Simulation summary

PBEsol gives a neutral Ag vacancy in Pd3Ag [Cmmm] (32-atom cell) an electronic density of states near the Fermi level (within about 0.4 eV) of 1.157 states/eV per atom.

r2SCAN predicts that Sc2CuGa2 [P4/mbm] has an a of 6.481 Å and a lattice parameter c of 4.224 Å.

r2SCAN predicts that a (11-20) slab of BaZrO3 [R-3c] (5.9 Å slab) has a conduction band minimum below the vacuum level of 0.86 eV.

MACE-MPA-0 (machine-learned potential) gives As on the Te site (site 1 of 4) in MgBeCd2Te4 [P1] (1 of 16 replaced) a substitution energy E_sub of 0.89 eV.

PBEsol gives a (101)-oriented slab of Nb5Ga3 (thickness ≈ 11 Å, W substituted for the outermost Nb) an electronic density of states near the Fermi level (within about 0.2 eV) of 0.824 states/eV per atom.

r2SCAN predicts that Sb on the Sn site (6-fold site) in CuMn2Sn2 [P2/c] (1 of 12 replaced) has an electronic density of states near the Fermi level (within about 0.4 eV) of 0.521 states/eV per atom, a near-EF spin polarization of -27.28 %, a total spin moment ms of the cell of 38.78 Bohr magnetons and a largest local magnetic moment (spin contribution) of 3.605 Bohr magnetons.

HSEsol gives a neutral Ni-on-Al antisite (10-fold site) in MgNi4Al8 [C2/m] (supercell of 26 atoms) an electronic density of states near the Fermi level (within about 0.4 eV) of 0.280 states/eV per atom.

r2SCAN gives a neutral Te vacancy (site 1 of 4) in In4GaTe4Se [Imm2] (30-atom cell) an average displacement of first-nearest-neighbor atoms away from the defect site of -0.296 Å and a displacement d_max of the most displaced host atom of 0.770 Å.

r2SCAN predicts that Pb substituting for V in VPd3 [Pm-3m] (1 in 8) (remark: not the ground state) has an electronic density of states near the Fermi level (within about 0.4 eV) of 0.926 states/eV per atom, a near-EF spin polarization of 60.35 %, a total spin moment ms of the cell of 10.75 Bohr magnetons and a largest local magnetic moment (spin contribution) of 1.886 Bohr magnetons.

r2SCAN+rVV10 gives Nb on the Ge site in Tl2GeS3 [P-1] (1 of 6 replaced) a total spin moment ms of the cell of 1 Bohr magnetons and a largest local magnetic moment (spin contribution) of 0.489 Bohr magnetons.

HSE06 gives a neutral interstitial O atom in Pt2Pd9Ag [P4/mmm] (24 atoms per supercell, pure elements as reference) (remark: doubtful: it includes the strain energy of another functional's geometry) a defect formation enthalpy ΔHf of 1.38 eV.

r2SCAN predicts that WSi5C5N [P1] (two widely spaced dopants) (remark: doubtful: the cell, or its vacuum, may be too small for this result) has a pair interaction energy (negative = attractive) of -0.091 eV.

HSE06 gives the (11-20) surface of PtCuAl [P-3m1] (8.5 Å film) (remark: doubtful) a work function of 4.97 eV.

PBEsol gives a neutral Ti-on-W antisite in TiTaWMo [F-43m] (32-atom cell) an electronic density of states near the Fermi level (within about 0.4 eV) of 1.180 states/eV per atom.

PBEsol predicts that a (001) slab of TaNb4Se2S2 [C2/m] (13.9 Å slab) has a work function of 4.09 eV.

LDA gives a (11-20) slab of RuPt [P-6m2] (6.9 Å slab) a work function of 5.33 eV.